Computed values

Compound & Symmetry & Case & Method & Remark & Result \\
\hline
bare Cu(111) & - & surface Cu atom (bonded to 9 Cu, and to As of the adsorbate; 0.1 Å above the adsorbate-free surface's top heavy atom) beside intact adsorbed As(NMe2)3, coverage 1.14 per nm² & PBEsol ΔSCF on r²SCAN+rVV10 geometries & its lab check passed, but had no case like this & core-level Cu 2p3/2 binding energy (from the Fermi level, calibrated to one measured line) 933.06 eV; core-level Cu 2p3/2 binding-energy shift (relative to the substrate's own line) 0.25 eV \\
TaN(001)/a-Al$_2$O$_3$/TaN(001) stack & - & Ta atom (bonded to 1 O at 1.90 Å and 5 N at 2.11 to 2.29 Å; in the electrode's outer plane) in a stack & r²SCAN ΔSCF & atoms' shifts narrowly missed their lab check; one small model of the interface; the stack has a lower, rebuilt form & difference of the Ta 4f binding energy from that of gaseous TaF5 (the solid's counted from the Fermi level, and the gas's from the vacuum level) -10.96 eV; core-level Ta 4f binding-energy shift (relative to the mean line inside the electrode) 0.81 eV \\
SiO$_2$ on biaxially strained Si$_{0.75}$Ge$_{0.25}$(001) (in-plane lattice constant of Si) & - & Si dangling bond (backed by two Si and one Ge, a model of the Pb1 centre) with added SH near the interface, z = 1.0 Å into Si$_{0.75}$Ge$_{0.25}$, with z = 0 at interface 1 & HSE & one site in one model; the site was built around H, so may be tight; a lower structure may be missing; the passivant also bonds to other atoms; its depth differs with its charge; not checked against measurements & binding energy (positive if bound) relative to a free SH radical (charge 0 before and after) 2.24 eV; binding energy (positive if bound) relative to a free SH radical (Fermi level at the VBM of Si0.75Ge0.25) 2.24 eV; binding energy (positive if bound) relative to a free SH radical (Fermi level at mid-gap of Si0.75Ge0.25) 2.24 eV; binding energy (positive if bound) relative to a free SH radical (Fermi level at the CBM of Si0.75Ge0.25) 2.11 eV \\
cubic rhodium (Rh) & Fm$\bar{3}$m & unsupported 3.08-nm-thick nanosheet with (111) faces, made, 14 layers of atoms, upper face decorated with ordered oxygen adatoms (8 nm⁻²), J ∥ [10$\bar{1}$], T = 300 K & PBEsol on rescaled r²SCAN geometries & not checked against measurements & ballistic conductance per width (Fermi level shifted by -0.2 eV) 63.8 G₀/nm; ballistic conductance per width (Fermi level shifted by -0.1 eV) 63.5 G₀/nm; ballistic conductance per width (Fermi level shifted by +0.1 eV) 59.6 G₀/nm; ballistic conductance per width (Fermi level shifted by +0.2 eV) 59.7 G₀/nm \\
reaction SiH(SiH$_3$)$_2$-SiH$_3$ + H2O (Si-Si cleavage, aqueous, Si cluster model) & - & 4 additional explicit water molecules, pure water, direct pathway without an adduct & PBE0-D3(BJ)/SMD//B3LYP-D4 & this method missed its lab check & Gibbs energy barrier at 25 °C (largest rise from the reactants or any minimum reached first) 142.8 kJ/mol; log10 of the Eyring rate per bond in s⁻¹ (25 °C, in pure water) -12.2 \\
In-Ga-Zn oxide (amorphous, 2:1:2 metal atomic ratio) & - & O atom (of a hydroxyl; neighbours Ga at 1.99 Å (which has 4 O), In at 2.25 Å (5 O), In at 2.30 Å (6 O); H at 1.025 Å; 1.02 Å from the defect) at interstitial H (charge -1; as a hydroxyl; nearest metals In at 2.6 Å, In at 2.7 Å, Ga at 2.7 Å, In at 2.8 Å and In at 3.0 Å) & HSE06 ΔSCF on r²SCAN geometries & a learned potential made the glass; it may ionize in a larger cell; metals trap two of the electrons, and in HSE06 such forms are almost never as stable as charge +1; includes a lasting rearrangement of the glass; without the cell's charged background, about 0.2 eV higher per unit of positive charge & core-level O 1s binding-energy shift (relative to its element's mean in the defect-free film) 1.24 eV \\
clean Ir(111) & - & ordered monolayer of the alcohol C18H38O (R-OH → RO* + ½ H2, R = octadecyl), surface density 4.49 molecules per nm², 2 in each cell & rev-vdW-DF2 & this kind of calculation missed its lab check & monolayer thickness (from the uncoated surface's top atom to the molecules', not counting H) 19.5 Å \\
4H-silicon carbide & - & (S$_\text{C}$ + C$_\text{i}$) complex, C site with quasi-cubic stacking, spin magnetic moments of 1 μB in the +3 charge state and 0 μB in the +2 charge state, with the +2 state in a metastable atomic configuration & r²SCAN & the pair isn't bound at some charges; this method missed its lab check & transition level above valence band (+3/+2) 0.34 eV; transition level below conduction band (+3/+2) 2.27 eV \\
gaseous Si(NH2)(NMe2)3 & - & name: aminotris(dimethylamino)silane & binary-encounter-Bethe (BEB) theory on G0W0 levels//ωB97X-D3(BJ) & this method missed its lab check & peak total electron-impact ionization cross section 32.4 Å² \\
P21/c monoclinic phase of HfO$_2$ with C dopants at 1.56% of anion sites and charge-neutralizing O vacancies at 1.56% of sites & - & fully relaxed Hf$_{32}$CO$_{62}$ supercell & r²SCAN+rVV10 & - & mean Born effective charge of Hf 5.10 e; mean Born effective charge of O -2.58 e; mean Born effective charge of C -3.32 e \\
H2O adsorbed on Mo(321) precovered with 1.8 acac per nm² & - & 1.67 nm² cell, acac: acetylacetonate & RPBE//rev-vdW-DF2 & the same calculation in rev-vdW-DF2 missed its lab check on clean surfaces; the layer has a lower arrangement that the search missed & adsorption energy (negative if bound) 0.05 eV \\
wurtzite gallium nitride & - & (P$_\text{N}$ + Li$_\text{i}$) complex, lowest-energy configuration for each charge state & DD-r²SCAN & not checked against measurements & relaxation volume (charge +1, Fermi level at the valence band top) 18.7 Å³; relaxation volume (charge +1, Fermi level at the conduction band bottom) 24.8 Å³; slope of the formation energy with tensile biaxial strain in the (001) plane (charge +1, Fermi level at the valence band top) -389 meV/%; slope of the formation energy with tensile strain under uniaxial stress along [100] (charge +1, Fermi level at the valence band top, minimum over orientations) -133 meV/%; slope of the formation energy with tensile strain under uniaxial stress along [100] (charge +1, Fermi level at the valence band top, maximum over orientations) -126 meV/% \\